Calculations on PbTiO3 (perovskite) ((110) film at 0% biaxial strain, space group P1) with r2SCAN+rVV10 (remark: not checked against measurements) yield a strain energy relative to the unstrained cell of 24.9 meV per formula unit and an in-plane stress (σ_xx + σ_yy)/2 (tensile positive) of 2.2 GPa.
With r2SCAN+rVV10, we obtain for LaLuO3 (perovskite) ((111) film at 0% biaxial strain, space group Pnma) (remark: not checked against measurements) a strain energy relative to the unstrained cell of 10.0 meV per formula unit and an in-plane stress (σ_xx + σ_yy)/2 (tensile positive) of -1.4 GPa.
With PBEsol, we obtain for GdScO3 (perovskite) ((110) film at -2% biaxial strain, space group Pnma) (remark: not checked against measurements) a strain energy relative to the unstrained cell of 15.5 meV per formula unit and an in-plane stress (σ_xx + σ_yy)/2 (tensile positive) of -2.0 GPa.